First-principles data

* Cu3Ni3Sn2 (Pm): WC ΔHf -0.07 eV atom⁻¹
* LuO8ScTa2 (P2): MACE-MPA-0+D3(BJ) (machine-learned potential) ΔHf -3.46 eV atom⁻¹
* AuIn (P4/mmm): r2SCAN ΔHf -0.15 eV atom⁻¹; vs experiment: AuIn (phase not stated): formation enthalpy -10.8 kcal/mol (298.15 K)
* AgCo3 (Pmmm): MACE-MPA-0 (machine-learned potential) ΔHf 0.28 eV atom⁻¹
* SbNbS4 (Cm): r2SCAN+D3(BJ) ΔHf -0.63 eV atom⁻¹
* CdGeNa2 (F-43m): PBE ΔHf -0.10 eV atom⁻¹
* AlNZr2 MAX phase: PET-OMat-S (machine-learned potential) ΔHf -1.13 eV atom⁻¹
* Bi2KO4Rb (C2): PBE ΔHf -1.37 eV atom⁻¹
* HfNbO6Sr2 (P4/mmm): r2SCAN ΔHf -3.33 eV atom⁻¹
* Ca4O6Pt (R-3c): PBE (remark: doubtful: it includes the strain energy of another functional's geometry) ΔHf -2.31 eV atom⁻¹
* HfSnTe8Zr2 (P2/m): WC ΔHf -0.66 eV atom⁻¹
* AlBP2 (R3m): PET-OMat-S (machine-learned potential) ΔHf -0.23 eV atom⁻¹